First-principles data

Crystal, Space group, Case, Functional, Remark, Result
SiO2(101) (α-cristobalite) with 4.9 F nm⁻², -, "ligand transfer F* + CH3OH → OCH3* + HF, which hands OCH3 to a top Si atom (originally bonded to 3 O and 1 F), 1.63 nm² supercell", RPBE//r²SCAN+rVV10, r2SCAN+rVV10 missed its lab check on barriers, "barrier height measured from the adsorbed state 1.34 eV; ETS − E_separated reactants 1.44 eV; reverse barrier from the adsorbed products 1.04 eV; overall energy barrier, desorption included (largest energy rise from any state to any later state) 1.44 eV"
C, Fd-3m, "Al on C's site next to Sn on C's site, in its lowest form at each charge", r2SCAN, the pair may not be bound, "relaxation volume of the defect with charge -1, electron chemical potential at the VBM 25.2 Å^3; relaxation volume at charge -1, Fermi level at the bottom of the conduction band 24.4 Å^3; lowest (most negative or least positive) strain derivative of the formation energy among defect orientations, (001) biaxial tension, charge state -1, Fermi level at the valence band maximum -1338 meV/%; maximum dE_f/dε over defect orientations for biaxial tensile strain in the (001) plane, q = -1, EF at the VBM -1120 meV/%; lowest slope of formation energy vs. tensile strain among defect orientations, uniaxial stress along [110], charge -1, Fermi level at the valence band maximum -729 meV/%; formation energy change per unit tensile strain under [110] uniaxial stress, highest value over orientations, q = -1, EF at the valence band maximum -464 meV/%"
amorphous In-Ga-Zn oxide (In:Ga:Zn = 1:4:1), -, "O atom (bonded to 3 Ga; 2.32 Å from the defect) at interstitial H (charge -1; as H on metal; nearest metals Ga at 1.6 Å, Ga at 1.8 Å, Zn at 2.8 Å, Ga at 3.1 Å and In at 3.2 Å)", r2SCAN, such values missed their lab check; a learned potential made the glass; usually not the lowest form at this charge, ¹⁷O quadrupolar coupling constant C_Q 5.95 MHz; EFG asymmetry parameter η 0.16
amorphous ZrSiO4, -, one H2O molecule, transition-state theory on rev-vdW-DF2 on r²SCAN+rVV10 geometries, "not checked against measurements; a learned potential made the glass; may hold only below about 10^-7 Pa; for the intact gas, which may also react with the glass; uncertain by an order of magnitude or more; a real film may be far more permeable; in some cells one of the path's saddles is unconfirmed, so the barrier may be too low, or a lower path may be missing", "log10 P (P in mol m⁻¹ s⁻¹ Pa⁻¹, dilute gas, 25 °C, median of 5 cells) -27.3"
bixbyite In2O3, #206, "Al_In, In site with S6 symmetry, charge state +2", r²SCAN + T-matrix, not checked against measurements; the defect's scattering is probably a little low; a charged defect's resonance can depend on the cell's size, "frequency of the lowest phonon-scattering resonance, sharp or broad, determined from scattering phase shifts 2.2 THz"
"CH on Si-precovered (15.6 nm⁻²), Si-terminated NiSi2(111)", -, supercell area of 1.15 nm², RPBE//rev-vdW-DF2, the same calculation in rev-vdW-DF2 missed its lab check on clean surfaces; the surface itself rearranges; an adsorbed state may be short-lived, "E_form using CH4 gas and H2 gas as references 2.47 eV; E_ads − E_ads(clean surface), positive if weaker 0.32 eV"
IrAl, "Pm-3m, cubic", Bi-for-Al substitution, PBEsol on r²SCAN geometries, not checked against measurements, dissolution energy of Bi with elemental bulk Bi and Al as reference states 6.26 eV
Ni, #225, "unsupported 0.49-nm-thick nanosheet with (110) faces, made, at 300 K, for charge transport in the [1-10] direction in a slab of 4 atomic planes", PBEsol, not checked against measurements, ballistic conductance per unit width for a Fermi level shift of -0.2 eV 10.2 G₀/nm; ballistic conductance per unit width for a Fermi level shift of -0.1 eV 10.6 G₀/nm; ballistic conductance per unit width for a Fermi level shift of +0.1 eV 10.8 G₀/nm; ballistic conductance per unit width for a Fermi level shift of +0.2 eV 11.6 G₀/nm
"indium gallium oxide (amorphous, 1 In per 2 Ga)", -, "Ga atom (bonded to 4 O; 3.68 Å from the defect) at an O vacancy (charge +2; the missing O was bonded to 1 In and 2 Ga; nearest metals Ga at 1.7 Å, Ga at 2.0 Å, In at 2.5 Å, Ga at 3.0 Å and Ga at 3.0 Å)", r2SCAN, such values missed their lab check; a learned potential made the glass, ⁷¹Ga quadrupole coupling C_Q (eQV_zz/h) 16.3 MHz; EFG asymmetry parameter η 0.74
ZnO, -, "Li_Zn–Ag_Zn center, charge -1, spin 1/2, about Cs symmetry, nucleus: Zn with 4 O at 1.94 to 1.99 Å, 3.0 Å from the atom with the most spin, mean of 2 alike", HSE06, -, ⁶⁷Zn electric quadrupole coupling e²qQ/h -9.26 MHz; EFG asymmetry parameter η 0.50; net spin within the atom's Voronoi cell 0.003 electrons; Ns↑ − Ns↓ in the atom's PAW sphere -0.001 electrons; p-projected spin magnetization within the atom's PAW sphere -0.001 electrons; d-orbital spin population in the atom's PAW sphere 0.004 electrons
O vacancy with added 2 H near the interface of SiO2 on the polar faces of 4H-SiC, -, "2.6 Å into the amorphous SiO2 from interface 1, the Si face (0001) of 4H-SiC against SiO2", HSE06, one site in one model; includes a wider rearrangement of the stack; its rebonding leaves an atom further out short of a bond; not checked against measurements, binding energy (positive if bound) relative to 2 separate atoms of interstitial H 4.1 Å into the amorphous SiO2 (Fermi level at the VBM of 4H-SiC) 0.12 eV
reaction Si3H8* → SiH3SiH2SiH2* + H* on Si-terminated CoSi2(111) precovered with 3.6 CO per nm², -, supercell area of 1.12 nm², rev-vdW-DF2, -, "stretched Si-H bond length in the TS geometry (bond breaking) 1.73 Å; ν‡ (magnitude of the imaginary frequency, fixed slab) 460 cm^-1; net Bader charge of the adsorbate at the transition state -0.16 e; change in forward activation energy on including zero-point energy -0.05 eV"
4H-SiC, #186, "H_i–V_Si center, lowest-energy configuration for each charge state", r2SCAN, not checked against measurements, "P_min (q = -2, EF at VBM), lowest principal value of the elastic dipole tensor Pij (P > 0 for expansion) 0.0 eV; elastic dipole P_mid (intermediate eigenvalue, positive for outward expansion of the crystal), charge -2, EF = VBM 3.6 eV; largest principal value of the elastic dipole tensor in charge state -2 with the Fermi level at the VBM (positive for lattice expansion) 12.6 eV"
H interstitial in 1:2:1 (In:Ga:Zn) amorphous In-Ga-Zn oxide, -, -, HSE06, "a learned potential made the glass; the activation energy is too high, to judge by measurements", "sample-to-sample standard deviation of the long-range migration barrier out of the deepest site, charge state +1 0.18 eV"
"Hf0.5Zr0.5O2:Ca,W (3.12 and 3.12 cat%, respectively) in the monoclinic P21/c phase", -, "zero pressure, one Hf15Zr15CaWO64 SQS", r2SCAN, -, one third of the trace of the static dielectric tensor at fixed strain 19.5; lowest eigenvalue of the clamped static dielectric tensor 15.9; intermediate principal component of the static permittivity tensor (clamped) 20.4; largest principal static relative permittivity ε^S 22.1
"indium gallium oxide (amorphous, 1 In per 5 Ga)", -, "O atom (bonded to 1 In and 2 Ga at 1.84 to 2.33 Å), sample 3, generated by quenching, no defect introduced", r²SCAN with semicore states, such values missed their lab check; a learned potential made the glass, ¹⁷O quadrupolar coupling constant C_Q 5.46 MHz
"NH2/NH-terminated β-Si3N4(0001) (6.0 NH2 nm⁻², 6.0 NH nm⁻²)", -, "band of the antisymmetric N-H stretch of weakly hydrogen-bonded NH2 bonded to Si (5 modes per cell) at the reacting site before the step Ru(dmbd)(CO)3 → Ru(dmbd)(CO)2* + CO (dmbd = 2,3-dimethylbutadiene), 1.5 nm² surface cell", rev-vdW-DF2, such values missed their lab check in r2SCAN+rVV10, intensity-weighted centroid of the harmonic frequencies 3491 cm^-1
Ru, #194, "under (0001)[2-1-10] shear, all other stress components relaxed", PBEsol, the same calculation in r2SCAN missed its lab check; in r2SCAN an instability sets in before the peak, theoretical strength in shear τth (first local maximum of the Cauchy stress) 20.5 GPa
bare Ti(0001), -, "ordered monolayer of the phosphonic acid C8H19O3P (R-PO(OH)2 → RPO3H* + ½ H2, R = octyl), 3.85 molecules per nm², 2 per cell", rev-vdW-DF2, "this kind of calculation missed its lab check; r2SCAN+rVV10's magnetism here may be an artefact; such changes were mostly too negative; a packing with broken molecules is lower, so the layer may not last; without spin, though the layer may be magnetic", work function shift ΔΦ on coating -2.07 eV
baddeleyite-type HfO2, -, "Li_i–Lu_Hf center, charge +1, spin 1/2, about C1 symmetry, nucleus: Hf with 7 O at 2.04 to 2.22 Å, 2.14 Å from the atom with the most spin", DD-PBE0 on HSE06 geometries, -, net spin within the atom's Voronoi cell -0.014 electrons
H2F3⁻-induced splitting of Si(CH3)2(NH2)-NHSiH3 (SiCN model cluster) at its Si–N bond under aqueous conditions, -, "3 additional explicit water molecules, 1 M etchant, associative mechanism", ωB97M-V/SMD//B3LYP-D4, this method missed its lab check, free energy of adduct intermediate IM3 with respect to the isolated reactants at 25 °C -21.1 kJ/mol; free energy of the product complex with respect to the isolated reactants at 25 °C -65.4 kJ/mol
antipolar orthorhombic (Pbca) HfO2 with Al on 3.12% of the cation sites and H on 1.56% of the anion sites, -, "stress-free, one quasi-random Hf31AlO63H cell", PBEsol, not checked against measurements, ΔE relative to the polar Pca2_1 phase -9.8 meV per formula unit
the reaction CoCl2* → CoCl* + Cl* on Al/Co-terminated CoAl(110) precovered with 6.6 H per nm², -, 0.91 nm² cell, rev-vdW-DF2, this method puts whole depositions too far uphill, "reaction energy relative to isolated adsorbed species, without coadsorbate interactions -0.53 eV"
monoclinic Ga2O3, -, "O_i, M_tot = 1 μ_B at q = -1, M_tot = 0 μ_B at q = -2, metastable state at q = -2", DD-r²SCAN, "one charge is never the lowest (negative U); one vibration describes it poorly; such barriers missed their lab check, and real ones can be far lower", "electron capture barrier Eb (classical, CCD, initial charge state q = -1) 0.11 eV; Marcus activation energy for electron capture by the defect in charge state -1 0.04 eV"